Computed values

WC run on Ni₂Si₂Ta (space group I4/mmm, no. 139) finished: theoretical energy gap = 0.0 eV
GW (G0W0@PBE) run on beta-sodium disulfide (space group P6₃/mmc, no. 194), (0001) biaxial strain, ε = +2% finished: theoretical energy gap = 3.0 eV